LaYAl2O6 in Imm2 | r2SCAN+rVV10 (remark: doubtful: it includes the strain energy of another functional's geometry) | E_f -3.74 eV/atom